| Compound | Symmetry | Case | Method | Remark | ²⁹Si isotropic hyperfine coupling constant [MHz] | Axial spin-dipolar term b of the ²⁹Si A-tensor (A∥ = a_iso + 2b) [MHz] |
|---|---|---|---|---|---|---|
| 4H-silicon carbide | P63mc, hexagonal | carbon-site fluorine next to silicon-site aluminum, 4H polytype, charge +1, spin 1/2, on the hexagonal site of Si and the quasi-cubic site of C, about Cs symmetry, nucleus: Si with 3 C at 1.83 to 1.85 Å, with the most spin, mean of 2 alike | r2SCAN on HSE06 geometries | this charge is never the stable one; the isotropic part lacks core polarization | -153 | -34.1 |